Simulation summary

formula; symmetry; system; method; remark; result
Ti2TaMoCo12; Fmm2; -; BEEF-vdW; -; "DOS within ~0.4 eV of E_F 1.196 states/eV per atom; DOS spin polarization near E_F -31.23 %; highest spin moment of any atom 0.862 μB"
CoAlSi; Pnma; -; vdW-DF-C09; -; DOS within ~0.4 eV of E_F 0.454 states/eV per atom
Ge3Ga2Se3Te3; R3m; -; HSE06; -; DOS within ~0.4 eV of E_F 0.167 states/eV per atom
Zr4Mo4SiGe3; Pm; -; HISS; -; DOS within ~0.4 eV of E_F 0.311 states/eV per atom
Ti6O; P-31c; +1% biaxial strain in the (0001) plane; r²SCAN; -; "DOS within ~0.4 eV of E_F 0.760 states/eV per atom; strain energy 2.609 meV per atom; average of the two in-plane principal stresses (tension taken as positive) 2.868 GPa"
ordered Ta1.5Nb0.5Ru; P-1; -; HISS; doubtful: the cells may differ in a second way, such as a distortion that only some of them made, so their differences needn't come from the stated change; DOS within ~0.4 eV of E_F 0.487 states/eV per atom
InGa3Sb3As7; R3m; on the lattice of InGa3Al3As7; r²SCAN; -; DOS within ~0.4 eV of E_F 0.267 states/eV per atom
NbMoCu2Al4; C222; -; HSE06; -; DOS within ~0.4 eV of E_F 0.420 states/eV per atom
SrCa5Pt3Li3; Cm; at 0.5 GPa; HSE06; doubtful: the average over energy may be far from the value at the Fermi level itself, and can even change the other way; DOS within ~0.4 eV of E_F 0.455 states/eV per atom
Ca3Ag2Sn2As4; P-3m1; -; LDA; -; DOS within ~0.4 eV of E_F 0.153 states/eV per atom
CoNi2Cu3Al6; Pm; -; r²SCAN; -; "DOS within ~0.4 eV of E_F 0.267 states/eV per atom; DOS spin polarization near E_F -2.61 %; Voigt–Reuss–Hill shear modulus 79.33 GPa; VRH Young's modulus 203.6 GPa; highest spin moment of any atom 0.791 μB; isotropic Poisson ratio (VRH) 0.283"
Sn3Te4; P2_1/c; -; rVV10; -; "DOS within ~0.4 eV of E_F 0.563 states/eV per atom; Voigt–Reuss–Hill shear modulus 13.23 GPa; VRH Young's modulus 34.75 GPa; isotropic Poisson ratio (VRH) 0.314"
Nb3ReS6Se2; Imm2; -; LDA; -; DOS within ~0.4 eV of E_F 0.421 states/eV per atom
Au2Sn2Te3; P2_1/c; on the lattice of Ag2Sn2Te3; optB88-vdW; -; DOS within ~0.4 eV of E_F 0.212 states/eV per atom
MnIrCoAl; F-43m; -; GAM; -; "DOS within ~0.4 eV of E_F 0.902 states/eV per atom; DOS spin polarization near E_F -4.48 %; highest spin moment of any atom 3.363 μB"
PbMn5S6; P3m1; -; PBEsol; -; "DOS within ~0.4 eV of E_F 0.553 states/eV per atom; DOS spin polarization near E_F -21.79 %; highest spin moment of any atom 4.126 μB"
HfZrTiN3; P2/m; -; optB88-vdW; -; DOS within ~0.4 eV of E_F 0.353 states/eV per atom
Ba4NiAgO8; Cmmm; -; PBEsol; -; "DOS within ~0.4 eV of E_F 0.750 states/eV per atom; DOS spin polarization near E_F -19.30 %; highest spin moment of any atom 0.286 μB"
Sn2CdTe3; C2/c; on the lattice of Sn2GeTe3; r²SCAN; -; DOS within ~0.4 eV of E_F 0.150 states/eV per atom
Mo3Sb7; Im-3m; -1% uniaxial strain along [001]; LDA; -; DOS within ~0.4 eV of E_F 0.829 states/eV per atom
Sc6AsP2Sb3; C2/m; -1% biaxial strain in the (010) plane; HSE12s+SOC; -; DOS within ~0.4 eV of E_F 0.148 states/eV per atom
Ag2ZnAlTe4; C2; -; PBEsol; -; DOS within ~0.4 eV of E_F 0.491 states/eV per atom
Co6HfGe4; P-6m2; -; HSE06; -; DOS within ~0.4 eV of E_F 0.293 states/eV per atom
WMnFeGa; P-42m; -; PBEsol; -; "DOS within ~0.4 eV of E_F 0.548 states/eV per atom; ΔE relative to the F-43m configuration 34.07 meV per atom"
CaCo3V4O12; Im-3; -; BEEF-vdW; doubtful; "DOS within ~0.4 eV of E_F 0.832 states/eV per atom; DOS spin polarization near E_F -22.34 %"
Cu2ZnSnS4; Ama2; -; v2-sregTM; -; DOS within ~0.4 eV of E_F 0.293 states/eV per atom
Cd3Zn3SeTe5; P2/m; at 4.5 GPa; r²SCAN; -; DOS within ~0.4 eV of E_F 0.326 states/eV per atom
HfNbS4; P-3m1; -; SCAN; -; DOS within ~0.4 eV of E_F 0.350 states/eV per atom
W4AgRhAl6; P-3m1; -; HSE06; -; DOS within ~0.4 eV of E_F 0.259 states/eV per atom
Fe2Ni12InGa; I4/mmm; -; r²SCAN; -; "DOS within ~0.4 eV of E_F 0.581 states/eV per atom; DOS spin polarization near E_F -46.17 %; highest spin moment of any atom 3.132 μB"
Fe2Rh3Ge; P-3m1; -; MS2; -; "DOS within ~0.4 eV of E_F 0.758 states/eV per atom; DOS spin polarization near E_F -53.79 %; highest spin moment of any atom 3.145 μB"
Ir3RuO8; Immm; -; TM; -; DOS within ~0.4 eV of E_F 0.472 states/eV per atom